First-principles data

A neutral oxygen monovacancy (V_{O}) in hafnium(IV) silicate (HfSiO4) (F-43m, no. 216) (24-atom supercell) was studied in PBE, where its max. displacement of host atoms equals 0.306 Å.